DFT results

compound & case & theory & remark & result \\
\hline
amorphous In-Zn mixed oxide with a molar In-to-Zn ratio of 1:3 & Zn atom (bonded to 4 O and 1 H; to 4 O without the defect; 1.88 Å from the defect) at an O vacancy holding one H (charge -1; as H on metal; the missing O was bonded to 1 In and 3 Zn; nearest metals Zn at 1.5 Å, Zn at 1.7 Å, Zn at 1.8 Å, Zn at 2.6 Å and Zn at 2.9 Å) & r²SCAN & such values missed their lab check; a learned potential made the glass; metals trap two of the electrons, and in HSE06 such forms are almost never as stable as charge +1 & electric quadrupole interaction constant C_Q(⁶⁷Zn) -17.8 MHz; quadrupole asymmetry parameter η 0.84 \\
amorphous mixed oxide of indium, gallium and zinc in the atomic proportions 1:4:1 & Zn atom (bonded to 4 O; 3.34 Å from the defect) at an O vacancy (charge 0; the missing O was bonded to 3 Ga; nearest metals Ga at 1.6 Å, Ga at 1.7 Å, Ga at 2.4 Å, Ga at 2.8 Å and Ga at 3.2 Å) & r²SCAN & such values missed their lab check; a learned potential made the glass & electric quadrupole interaction constant C_Q(⁶⁷Zn) 18.3 MHz; quadrupole asymmetry parameter η 0.79 \\
am-InGaZnO4 & Zn atom (bonded to 3 O and 1 H; to 4 O without the defect; 1.99 Å from the defect) at an O vacancy holding one H (charge +1; as H on metal; the missing O was bonded to 1 In and 3 Zn; nearest metals Zn at 1.8 Å, Zn at 2.0 Å, In at 2.2 Å, Zn at 2.6 Å and Ga at 3.3 Å) & r²SCAN & such values missed their lab check; a learned potential made the glass & electric quadrupole interaction constant C_Q(⁶⁷Zn) 36.0 MHz; quadrupole asymmetry parameter η 0.37 \\
amorphous mixed oxide of indium, gallium and zinc in the atomic proportions 1:3:6 & Zn atom (bonded to 4 O at 1.93 to 2.09 Å), quenched structure 1, no defects & LAK on r2SCAN geometries & such values missed their lab check; a learned potential made the glass & electric quadrupole interaction constant C_Q(⁶⁷Zn) 20.5 MHz \\
amorphous mixed oxide of indium, gallium and zinc in the atomic proportions 1:1:2 & Zn atom (bonded to 4 O; 3.50 Å from the defect) at an O vacancy (charge +2; the missing O was bonded to 3 In and 1 Zn; nearest metals In at 2.1 Å, In at 2.2 Å, Zn at 2.4 Å, In at 2.8 Å and Zn at 3.5 Å) & LAK on r2SCAN geometries & such values missed their lab check; a learned potential made the glass; includes a lasting rearrangement of the glass & electric quadrupole interaction constant C_Q(⁶⁷Zn) -27.9 MHz \\
amorphous mixed oxide of indium, gallium and zinc in the atomic proportions 2:1:2 & Zn atom (bonded to 4 O; 3.19 Å from the defect) at an O vacancy holding one H (charge +1; as H on metal; the missing O was bonded to 1 In and 2 Ga; nearest metals Ga at 2.1 Å, Ga at 2.4 Å, In at 2.7 Å, Zn at 3.2 Å and Zn at 3.2 Å) & LAK on r2SCAN geometries & such values missed their lab check; a learned potential made the glass & electric quadrupole interaction constant C_Q(⁶⁷Zn) -15.1 MHz \\
amorphous Ga-Zn oxide (Ga:Zn = 1:5) & Zn atom (bonded to 3 O and 1 H; to 4 O without the defect; 1.77 Å from the defect) at an O vacancy holding two H (charge +2; as one H on metal and a hydroxyl; the missing O was bonded to 4 Zn; nearest metals Zn at 2.1 Å, Zn at 2.2 Å, Zn at 2.3 Å, Zn at 2.8 Å and Zn at 3.7 Å) & LAK on r2SCAN geometries & such values missed their lab check; a learned potential made the glass & electric quadrupole interaction constant C_Q(⁶⁷Zn) -22.0 MHz \\
amorphous In-Ga-Zn oxide (In:Ga:Zn = 5:1:3) & Zn atom (bonded to 4 O at 1.98 to 2.04 Å), defect-free, quenched sample 3 & r2SCAN with semicore states & such values missed their lab check; a learned potential made the glass & electric quadrupole interaction constant C_Q(⁶⁷Zn) 26.2 MHz \\
amorphous In-Zn mixed oxide with a molar In-to-Zn ratio of 1:2 & Zn atom (bonded to 4 O at 1.93 to 2.11 Å), quenched structure 2, no defects & r²SCAN & such values missed their lab check; a learned potential made the glass & electric quadrupole interaction constant C_Q(⁶⁷Zn) 16.4 MHz; quadrupole asymmetry parameter η 0.19 \\